Computed values

compound	case	functional	Wiberg bond order from Zn to the ligand's carboxyl O	lowest Wiberg bond order from Zn to water	highest Wiberg bond order from Zn to water
[Zn(C4H4O5)(H2O)5] species in an aqueous medium	octahedral, singlet, ligand bound by 1 carboxyl O, protonated at alcohol O; ligand, in any protonation state: L-malate	ωB97M-V/SMD//B3LYP-D4 with no outer waters	0.13	0.10	0.12
aqueous-phase [Zn(C7H5O2)(H2O)5]+	octahedral, singlet, ligand bound by 1 carboxyl O; ligand, in any protonation state: benzoate	ωB97M-V/SMD//B3LYP-D4 with no outer waters	0.15	0.10	0.12
[Zn(C4H4O4)(H2O)5] species in an aqueous medium	octahedral, singlet, ligand bound by 1 carboxyl O; ligand, in any protonation state: succinate	ωB97M-V/SMD//B3LYP-D4 with no outer waters	0.13	0.10	0.11